Simulation summary

When a single Ni adatom on a pseudomorphic Ni bilayer on the Ru(0001) surface is calculated with PBEsol (remark: the added element's arrangement is assumed), the ΔE_hcp-fcc is -0.096 eV.
When a single W adatom on Au(111) under 1.5% of biaxial tension is calculated with r²SCAN+rVV10, the ΔE_hcp-fcc is 0.005 eV.